First-principles data

Ti(NH2)CpCl2 adsorbed on N/Ti-terminated TiN(100) / rev-vdW-DF2 / minimum bond length from adsorbed-species titanium to surface nitrogen 2.10 Å / nearest-neighbor distance from adsorbate Ti to surface Ti 3.03 Å / minimum bond length from adsorbed-species chlorine to surface titanium 2.45 Å / minimum bond length from adsorbed-species nitrogen to surface titanium 2.12 Å / longest intra-adsorbate Ti-C bond length 2.44 Å / length of the longest C-C bond within the adsorbed species 1.42 Å